DFT results

We ran r2SCAN+SOC on gamma2′-AuCd and found that its average DOS within approximately ±0.2 eV of the Fermi level is 0.292 states/eV per atom and its mean magnitude of the group velocity on the Fermi surface is 12.11 10⁵ m/s.

We ran HISS on CoAu5 [Cmmm] (remark: not the ground state) and found that its average DOS within approximately ±0.2 eV of the Fermi level is 0.210 states/eV per atom, its spin polarization near EF is -4.89 % and its maximum site-projected spin moment is 2.039 μ_B.

We ran PBEsol+SOC on Cu3Ga [Fm-3m] and found that its average DOS within approximately ±0.2 eV of the Fermi level is 0.268 states/eV per atom.

When InAgSe [Cmcm, no. 63] (keeping the KInSe lattice) is calculated with DFT (r2SCAN), the average DOS within approximately ±0.2 eV of the Fermi level is 0.177 states/eV per atom.

We ran DFT (r2SCAN) on Mo2Ru3Nb4 [P-3m1, no. 164] (remark: doubtful: the average over energy may be far from the value at the Fermi level itself, and can even change the other way) and found that its average DOS within approximately ±0.2 eV of the Fermi level is 0.890 states/eV per atom.

We ran DFT-LDA on AlBi3Te6 [R3m, no. 160] and found that its average DOS within approximately ±0.2 eV of the Fermi level is 0.039 states/eV per atom, its modulus of rigidity (Hill average) is 16.37 GPa, its VRH-averaged elastic modulus E is 43.06 GPa, its c11 is 67.34 GPa, its c12 is 34.62 GPa and its c13 is 26.80 GPa.

We ran DFT-LDA on Ca2Pd3Ag [R-3m] and found that its average DOS within approximately ±0.2 eV of the Fermi level is 0.432 states/eV per atom.

When Pt2Mo [Immm, no. 71] (-1% [010] uniaxial strain) is calculated with hybrid DFT (HSE06), the average DOS within approximately ±0.2 eV of the Fermi level is 0.481 states/eV per atom, the mean magnitude of the group velocity on the Fermi surface is 6.463 10⁵ m/s, the total energy per atom referenced to zero strain is 1.314 meV/atom and the axial stress under uniaxial loading (tensile positive) is -3.036 GPa.

We ran TM on NiVBaP2 [I-4m2, no. 119] and found that its average DOS within approximately ±0.2 eV of the Fermi level is 0.396 states/eV per atom, its spin polarization near EF is 61.29 % and its maximum site-projected spin moment is 1.087 μ_B.

When AlCo2Si2 [P-3m1, no. 164] (under biaxial strain of +1.5% in the (10-10) plane, other dimensions fixed) is calculated with DFT (PBEsol), the average DOS within approximately ±0.2 eV of the Fermi level is 0.301 states/eV per atom, the total energy per atom referenced to zero strain is 8.008 meV/atom and the mean in-plane stress σ∥ (positive = tensile) is 6.822 GPa.

When ScMgS2 [R-3m, no. 166] is calculated with DFT (r2SCAN), the average DOS within approximately ±0.2 eV of the Fermi level is 0.425 states/eV per atom, the mean magnitude of the group velocity on the Fermi surface is 4.618 10⁵ m/s, the Drude ħω_p (rms average over x, y and z) is 4.021 eV, the ħω_p,ab is 4.544 eV, the Drude plasma energy ħω_p along the c axis is 2.684 eV and the ρ × λ (directional average) is 15.82 10⁻¹⁶ Ω m².

When SnCoLa3 [Pm-3m, no. 221] is calculated with DFT-LDA, the average DOS within approximately ±0.2 eV of the Fermi level is 0.761 states/eV per atom, the modulus of rigidity (Hill average) is 28.86 GPa, the VRH-averaged elastic modulus E is 74.14 GPa, the c11 is 87.84 GPa, the c12 is 42.00 GPa and the c44 is 33.68 GPa.

When Zr2O [P-3m1, no. 164] is calculated with DFT (r2SCAN), the average DOS within approximately ±0.2 eV of the Fermi level is 0.281 states/eV per atom and the mean magnitude of the group velocity on the Fermi surface is 5.897 10⁵ m/s.

We ran MS-B86bl on RhIrSr [Imma, no. 74] and found that its average DOS within approximately ±0.2 eV of the Fermi level is 1.014 states/eV per atom.

When InBSb2 [P-4m2, no. 115] (-0.8% [001] uniaxial strain) is calculated with DFT (PBEsol), the average DOS within approximately ±0.2 eV of the Fermi level is 0.127 states/eV per atom, the total energy per atom referenced to zero strain is 0.373 meV/atom and the axial stress under uniaxial loading (tensile positive) is -0.595 GPa.

We ran DFT (PBEsol) on IrNiCu [I4mm] (on the lattice of CoNiCu) and found that its average DOS within approximately ±0.2 eV of the Fermi level is 1.086 states/eV per atom and its mean magnitude of the group velocity on the Fermi surface is 3.033 10⁵ m/s.

When AuRhWV [Pmmm, no. 47] is calculated with hybrid DFT (HSE06), the average DOS within approximately ±0.2 eV of the Fermi level is 0.496 states/eV per atom, the mean magnitude of the group velocity on the Fermi surface is 5.044 10⁵ m/s, the modulus of rigidity (Hill average) is 131.4 GPa, the VRH-averaged elastic modulus E is 338.7 GPa, the VRH Poisson's ratio is 0.289 and the polycrystalline P-wave velocity is 5.389 km s⁻¹.

When LaYRu2Co2B4 [C222] (-0.75% uniaxial strain along [100]) is calculated with rev-vdW-DF2, the average DOS within approximately ±0.2 eV of the Fermi level is 0.310 states/eV per atom, the total energy per atom referenced to zero strain is 0.787 meV/atom and the axial stress under uniaxial loading (tensile positive) is -2.251 GPa.

We ran WC on SnGaTi4N2 [P-6m2, no. 187] (keeping the Zr4GaSnN2 lattice) and found that its average DOS within approximately ±0.2 eV of the Fermi level is 0.721 states/eV per atom.

When CaPdPtGa2 [I-4m2] is calculated with SCAN, the average DOS within approximately ±0.2 eV of the Fermi level is 0.451 states/eV per atom.

We ran hybrid DFT (HSE06) on NaSrBa2 [P4mm, no. 99] and found that its average DOS within approximately ±0.2 eV of the Fermi level is 1.020 states/eV per atom and its mean magnitude of the group velocity on the Fermi surface is 2.875 10⁵ m/s.

When ordered Hf1.5Zr0.5NS [P3m1, no. 156] is calculated with hybrid DFT (HSE06), the average DOS within approximately ±0.2 eV of the Fermi level is 0.341 states/eV per atom.

We ran DFT (r2SCAN) on V2Hf2C3 [I4/mmm, no. 139] and found that its average DOS within approximately ±0.2 eV of the Fermi level is 0.694 states/eV per atom.

We ran r2SCAN+D3(BJ) on Y4SbP2Se [P2/m, no. 10] and found that its average DOS within approximately ±0.2 eV of the Fermi level is 0.239 states/eV per atom.

When Zr4AlC2Sb [P-6m2] is calculated with DFT-LDA, the average DOS within approximately ±0.2 eV of the Fermi level is 0.381 states/eV per atom.

We ran DFT (r2SCAN) on TiYLa2 [Pmmm, no. 47] and found that its average DOS within approximately ±0.2 eV of the Fermi level is 1.322 states/eV per atom, its mean magnitude of the group velocity on the Fermi surface is 2.930 10⁵ m/s, its Drude ħω_p (rms average over x, y and z) is 3.749 eV and its ρ × λ (directional average) is 13.34 10⁻¹⁶ Ω m².

When Sc4As3S [Cmmm, no. 65] (biaxially strained by -1% in the (001) plane) is calculated with MS-PBEl, the average DOS within approximately ±0.2 eV of the Fermi level is 0.221 states/eV per atom.

When TiNb7 [P4/mmm] is calculated with r2SCAN+D3(BJ)-ATM, the average DOS within approximately ±0.2 eV of the Fermi level is 1.568 states/eV per atom.

We ran TPSS on AuSr2 [Cmce, no. 64] and found that its average DOS within approximately ±0.2 eV of the Fermi level is 0.814 states/eV per atom.

We ran vdW-DF-cx on Nb4C2SeSTe2 [Cm] (+1.5% biaxial strain in the (100) plane) and found that its average DOS within approximately ±0.2 eV of the Fermi level is 0.193 states/eV per atom.

When A15 SnV3 [Pm-3n, no. 223] is calculated with DFT (PBEsol), the average DOS within approximately ±0.2 eV of the Fermi level is 1.613 states/eV per atom.

We ran hybrid DFT (HSE06) on Ta2HfC3 [Immm] and found that its average DOS within approximately ±0.2 eV of the Fermi level is 0.227 states/eV per atom.